First-principles data

With HSE06 hybrid DFT, we obtain for a sheet of Bi2AsSb3Se4Te5 (remark: doubtful: it includes the strain energy of another functional's geometry) an energy of mixing from Bi3Sb3Se4Te5 and As3Sb3Se4Te5 as such sheets of 10.12 meV/atom.